Computed values

formula & symmetry & case & functional & result \\
\hline
monoclinic CuNiS$_4$ & C2/c & atomically thin sheet, 1 layer & r2SCAN+rVV10 & avg. NN distance r$_{NN}$ 2.115 Å; thickness d from the bottommost to the topmost atom 2.289 Å; a 5.265 Å; unit-cell parameter b 10.43 Å \\
Zn$_2$Ca$_2$Sr & - & (100) surface slab, about 9 Å thick (on the ordered crystal's own axes), with Li for the outermost Ca & DFT (PBEsol) & avg. NN distance r$_{NN}$ 2.805 Å; thickness d from the bottommost to the topmost atom 6.934 Å; first-neighbor distance from a substitutional site to the film's host atoms 2.721 Å \\
monoclinic In$_5$Cl$_3$I$_2$(100) slab & C2/m & 12.7 Å film & HSE06 hybrid DFT & avg. NN distance r$_{NN}$ 2.933 Å; z$_{max}$ − z$_{min}$ of the slab's atomic positions 11.34 Å; minimum nearest-neighbour distance 2.747 Å \\
Ba2TmCu3O6 & P4/mmm & (101) surface, 7.3 Å film & DFT (PBEsol) & avg. NN distance r$_{NN}$ 2.009 Å; z$_{max}$ − z$_{min}$ of the slab's atomic positions 5.928 Å; minimum nearest-neighbour distance 1.773 Å \\
AgInSe2 & Pna21 & (100) surface, 7.3 Å film & HSE06 hybrid DFT & avg. NN distance r$_{NN}$ 2.541 Å; z$_{max}$ − z$_{min}$ of the slab's atomic positions 5.389 Å; minimum nearest-neighbour distance 2.525 Å \\
rhombohedral Ni$_3$Co$_3$Fe(11$\bar{2}$0) slab & R3m & 6.1 Å film & DFT (PBEsol) & avg. NN distance r$_{NN}$ 2.357 Å; z$_{max}$ − z$_{min}$ of the slab's atomic positions 4.943 Å; minimum nearest-neighbour distance 2.312 Å \\
cubic PbAuHo(110) slab & F$\bar{4}$3m & 4.8 Å film & DFT (PBEsol) & avg. NN distance r$_{NN}$ 2.836 Å; z$_{max}$ − z$_{min}$ of the slab's atomic positions 2.613 Å; minimum nearest-neighbour distance 2.784 Å \\
rhombohedral IrKSe$_2$(11$\bar{2}$0) slab & R$\bar{3}$m & 9.7 Å film & r2SCAN meta-GGA & avg. NN distance r$_{NN}$ 2.643 Å; z$_{max}$ − z$_{min}$ of the slab's atomic positions 8.869 Å; minimum nearest-neighbour distance 2.376 Å \\
PtCo$_2$ & - & (001) surface slab, about 11 Å thick, with Rh for the outermost Co & DFT (PBEsol) & avg. NN distance r$_{NN}$ 2.547 Å; thickness d from the bottommost to the topmost atom 9.080 Å; first-neighbor distance from a substitutional site to the film's host atoms 2.553 Å \\
chalcopyrite GaAgS$_2$(110) slab & - & 8.0 Å film & DFT (PBEsol) & avg. NN distance r$_{NN}$ 2.291 Å; z$_{max}$ − z$_{min}$ of the slab's atomic positions 7.021 Å; minimum nearest-neighbour distance 2.168 Å \\
monoclinic AlGaNSb(010) slab & Cc & 11.2 Å film & HSE06 hybrid DFT & avg. NN distance r$_{NN}$ 2.078 Å; z$_{max}$ − z$_{min}$ of the slab's atomic positions 10.33 Å; minimum nearest-neighbour distance 1.818 Å \\
LaMnRuP2 & I-4m2 & (100) surface, 10.0 Å film & DFT (PBEsol) & avg. NN distance r$_{NN}$ 2.396 Å; z$_{max}$ − z$_{min}$ of the slab's atomic positions 8.305 Å; minimum nearest-neighbour distance 2.200 Å \\
orthorhombic Zn$_2$CdMg$_2$Se$_5$(100) slab & Imm2 & 6.2 Å film & HSE06 hybrid DFT & avg. NN distance r$_{NN}$ 2.473 Å; z$_{max}$ − z$_{min}$ of the slab's atomic positions 4.550 Å; minimum nearest-neighbour distance 2.388 Å \\
monoclinic Sn$_2$TaSe$_6$ & C2/m & atomically thin sheet, 1 layer & r2SCAN+D3(BJ) & avg. NN distance r$_{NN}$ 2.632 Å; thickness d from the bottommost to the topmost atom 3.230 Å; a 3.696 Å; unit-cell parameter b 20.19 Å \\
orthorhombic Ga$_3$In$_2$AsSb$_4$(010) slab & Imm2 & 8.8 Å film & r2SCAN meta-GGA & avg. NN distance r$_{NN}$ 2.645 Å; z$_{max}$ − z$_{min}$ of the slab's atomic positions 7.366 Å; minimum nearest-neighbour distance 2.538 Å \\
beta-BiCsS$_2$(001) slab & P2$_1$/c & 3.6 Å film & HSE06 hybrid DFT & avg. NN distance r$_{NN}$ 2.708 Å; z$_{max}$ − z$_{min}$ of the slab's atomic positions 3.070 Å; minimum nearest-neighbour distance 2.429 Å \\
orthorhombic Ag$_2$SiS$_3$(100) slab & Cmc2$_1$ & 5.7 Å film & HSE06 hybrid DFT & avg. NN distance r$_{NN}$ 2.234 Å; z$_{max}$ − z$_{min}$ of the slab's atomic positions 3.682 Å; minimum nearest-neighbour distance 2.091 Å \\
hexagonal GaMg$_2$(10$\bar{1}$1) slab & P6$_3$/mmc & 10.6 Å film & r2SCAN meta-GGA & avg. NN distance r$_{NN}$ 2.856 Å; z$_{max}$ − z$_{min}$ of the slab's atomic positions 9.465 Å; minimum nearest-neighbour distance 2.805 Å \\
CuPdBiSe3 & P212121 & (001) surface, 6.7 Å film & HSE06 hybrid DFT & avg. NN distance r$_{NN}$ 2.438 Å; z$_{max}$ − z$_{min}$ of the slab's atomic positions 4.648 Å; minimum nearest-neighbour distance 2.342 Å \\
CsRbZn2P2 & P-3m1 & (11-20) surface, 6.1 Å film & HSE06 hybrid DFT & avg. NN distance r$_{NN}$ 2.651 Å; z$_{max}$ − z$_{min}$ of the slab's atomic positions 5.326 Å; minimum nearest-neighbour distance 2.209 Å \\
LiCl & P42/mnm & (001) surface, 11.8 Å film & HSE06 hybrid DFT & avg. NN distance r$_{NN}$ 2.314 Å; z$_{max}$ − z$_{min}$ of the slab's atomic positions 9.884 Å; minimum nearest-neighbour distance 2.291 Å \\
tetragonal SnNi$_2$Y$_2$(100) slab & P4/mbm & 10.9 Å film & r2SCAN meta-GGA & avg. NN distance r$_{NN}$ 2.652 Å; z$_{max}$ − z$_{min}$ of the slab's atomic positions 9.635 Å; minimum nearest-neighbour distance 2.439 Å \\
rhombohedral NdNaSe$_2$(11$\bar{2}$0) slab & R$\bar{3}$m & 4.2 Å film & DFT (PBEsol) & avg. NN distance r$_{NN}$ 2.771 Å; z$_{max}$ − z$_{min}$ of the slab's atomic positions 2.236 Å; minimum nearest-neighbour distance 2.745 Å \\
orthorhombic Mo$_6$Nb$_5$Ta(001) slab & Immm & 6.8 Å film & r2SCAN meta-GGA & avg. NN distance r$_{NN}$ 2.749 Å; z$_{max}$ − z$_{min}$ of the slab's atomic positions 4.482 Å; minimum nearest-neighbour distance 2.747 Å \\